Q: What does r²SCAN give for CoPd3In2Se6 [P-3m1]?
A: The interband ε2 at 3 eV is 13 and the interband ε2 at 5 eV is 7.0.

Q: What does r2SCAN+rVV10 give for Rh3 Te8 [R-3, no. 148]?
A: The interband ε2 at 3 eV is 22 and the interband ε2 at 5 eV is 5.3.

Q: What does r²SCAN give for Pd4 Pt1 Sn3 Sr2 [P-4m2, no. 115]?
A: The interband ε2 at 3 eV is 6.6 and the interband ε2 at 5 eV is 4.9.

Q: What does r²SCAN give for Au2 Hf1 Pd6 [C2/m, no. 12]?
A: The interband ε2 at 3 eV is 13 and the interband ε2 at 5 eV is 7.1.

Q: What does r²SCAN give for Li [Fm-3m]?
A: The interband ε2 at 0.5 eV is 0.00, the interband ε2 at 0.75 eV is 0.00, the interband ε2 at 1 eV is 0.00, the interband ε2 at 1.25 eV is 0.00, the interband ε2 at 1.5 eV is 0.00 and the interband ε2 at 2 eV is 0.00.

Task: estimate the r²SCAN result for Ga1 In3 Sr4 [Pmm2, no. 25].
Answer: interband ε2 at 3 eV 6.2 and interband ε2 at 5 eV 4.6

Task: estimate the r²SCAN result for Fe6 Rh1 Si1 [P4/mmm, no. 123].
Answer: interband ε2 at 3 eV 14 and interband ε2 at 5 eV 7.0

Task: estimate the r²SCAN result for Hf3Co4Zn [R-3m].
Answer: interband ε2 at 3 eV 17 and interband ε2 at 5 eV 12

Q: What does r²SCAN give for Fe1 Ga1 Mn1 Nb1 [F-43m, no. 216]?
A: The interband ε2 at 0.5 eV is 55, the interband ε2 at 0.75 eV is 44, the interband ε2 at 1 eV is 35, the interband ε2 at 1.25 eV is 25, the interband ε2 at 1.5 eV is 20 and the interband ε2 at 2 eV is 20.

Q: What does r²SCAN give for Ta2Cr3Co [R-3m]?
A: The interband ε2 at 0.5 eV is 54, the interband ε2 at 0.75 eV is 45, the interband ε2 at 1 eV is 42, the interband ε2 at 1.25 eV is 40, the interband ε2 at 1.5 eV is 42 and the interband ε2 at 2 eV is 38.

Q: What does r²SCAN give for Co2 Mg1 Zr1 [P4/mmm, no. 123]?
A: The interband ε2 at 3 eV is 15 and the interband ε2 at 5 eV is 10.

Task: estimate the r²SCAN result for Ir4 Rh1 W5 [P4/mmm, no. 123].
Answer: interband ε2 at 3 eV 24 and interband ε2 at 5 eV 15

Task: estimate the r²SCAN result for Al2 Au10 Sr1 [Fmmm, no. 69].
Answer: interband ε2 at 0.5 eV 97, interband ε2 at 0.75 eV 73, interband ε2 at 1 eV 58, interband ε2 at 1.25 eV 41, interband ε2 at 1.5 eV 28 and interband ε2 at 2 eV 17

Q: What does r²SCAN give for Cu1 Pt2 Y1 [P4/mmm, no. 123]?
A: The interband ε2 at 0.5 eV is 5.2, the interband ε2 at 0.75 eV is 12, the interband ε2 at 1 eV is 22, the interband ε2 at 1.25 eV is 29, the interband ε2 at 1.5 eV is 49 and the interband ε2 at 2 eV is 29.

Q: What does r²SCAN give for C1 In2 O1 Sc6 [Fm-3m, no. 225]?
A: The interband ε2 at 3 eV is 14 and the interband ε2 at 5 eV is 5.7.

Q: What does r²SCAN give for Al1 Ni4 Si3 [R3, no. 146]?
A: The interband ε2 at 0.5 eV is 34, the interband ε2 at 0.75 eV is 34, the interband ε2 at 1 eV is 29, the interband ε2 at 1.25 eV is 31, the interband ε2 at 1.5 eV is 32 and the interband ε2 at 2 eV is 26.

Task: estimate the r²SCAN result for C3 Si3 Ti4 W2 [C2/c, no. 15].
Answer: interband ε2 at 0.5 eV 93, interband ε2 at 0.75 eV 44, interband ε2 at 1 eV 28, interband ε2 at 1.25 eV 21, interband ε2 at 1.5 eV 20 and interband ε2 at 2 eV 17

Q: What does r²SCAN give for Ca2CuAu3 [Fmmm]?
A: The interband ε2 at 0.5 eV is 51, the interband ε2 at 0.75 eV is 13, the interband ε2 at 1 eV is 5.9, the interband ε2 at 1.25 eV is 7.1, the interband ε2 at 1.5 eV is 14 and the interband ε2 at 2 eV is 8.6.

Q: What does r²SCAN give for BaLaPd8B2 [P6/mmm]?
A: The interband ε2 at 0.5 eV is 64, the interband ε2 at 0.75 eV is 54, the interband ε2 at 1 eV is 32, the interband ε2 at 1.25 eV is 22, the interband ε2 at 1.5 eV is 18 and the interband ε2 at 2 eV is 21.

Task: estimate the r²SCAN result for Ni12 Ta1 Ti3 [P4/mmm, no. 123].
Answer: interband ε2 at 0.5 eV 3.0, interband ε2 at 0.75 eV 8.4, interband ε2 at 1 eV 15, interband ε2 at 1.25 eV 37, interband ε2 at 1.5 eV 44 and interband ε2 at 2 eV 54

Task: estimate the r²SCAN result for TiIrPt2 [P4/mmm].
Answer: interband ε2 at 0.5 eV 9.8, interband ε2 at 0.75 eV 26, interband ε2 at 1 eV 40, interband ε2 at 1.25 eV 36, interband ε2 at 1.5 eV 26 and interband ε2 at 2 eV 46

Task: estimate the r²SCAN result for AcPtAl2Ge [I4mm].
Answer: interband ε2 at 3 eV 15 and interband ε2 at 5 eV 9.2

Q: What does r2SCAN+rVV10 give for AuTeSe4 [C2/m]?
A: The interband ε2 at 0.5 eV is 11, the interband ε2 at 0.75 eV is 22, the interband ε2 at 1 eV is 27, the interband ε2 at 1.25 eV is 19, the interband ε2 at 1.5 eV is 16 and the interband ε2 at 2 eV is 17.

Q: What does r²SCAN give for Au1 Pu2 Tc1 [P4/mmm, no. 123]?
A: The interband ε2 at 0.5 eV is 79, the interband ε2 at 0.75 eV is 60, the interband ε2 at 1 eV is 43, the interband ε2 at 1.25 eV is 40, the interband ε2 at 1.5 eV is 35 and the interband ε2 at 2 eV is 27.

Q: What does r²SCAN give for Au6 Ti2 Zn1 [C2/m, no. 12]?
A: The interband ε2 at 0.5 eV is 52, the interband ε2 at 0.75 eV is 38, the interband ε2 at 1 eV is 31, the interband ε2 at 1.25 eV is 25, the interband ε2 at 1.5 eV is 26 and the interband ε2 at 2 eV is 21.

Q: What does r²SCAN give for La3 Pt1 Rh2 Sn3 [P-62m, no. 189]?
A: The interband ε2 at 3 eV is 16 and the interband ε2 at 5 eV is 10.

Q: What does r²SCAN give for Ga4 Ni3 Y1 [P4/mmm, no. 123]?
A: The interband ε2 at 0.5 eV is 98, the interband ε2 at 0.75 eV is 51, the interband ε2 at 1 eV is 26, the interband ε2 at 1.25 eV is 18, the interband ε2 at 1.5 eV is 13 and the interband ε2 at 2 eV is 14.

Task: estimate the r²SCAN result for Ag3Zn4Al2 [C2/m].
Answer: interband ε2 at 3 eV 11 and interband ε2 at 5 eV 2.6

Q: What does r²SCAN give for BaBi(CO3)2 [C2/c]?
A: The interband ε2 at 0.5 eV is 0.05, the interband ε2 at 0.75 eV is 0.01, the interband ε2 at 1 eV is 0.01, the interband ε2 at 1.25 eV is 0.01, the interband ε2 at 1.5 eV is 0.01 and the interband ε2 at 2 eV is 0.01.

Task: estimate the r2SCAN+rVV10 result for At3 Sr1 [P21/m, no. 11].
Answer: interband ε2 at 3 eV 0.12 and interband ε2 at 5 eV 3.6

Q: What does r²SCAN give for Cu1 Hf1 Ru1 Sc1 [P4mm, no. 99]?
A: The interband ε2 at 3 eV is 11 and the interband ε2 at 5 eV is 11.

Task: estimate the r²SCAN result for Cu5Sn [F-43m].
Answer: interband ε2 at 3 eV 10 and interband ε2 at 5 eV 6.8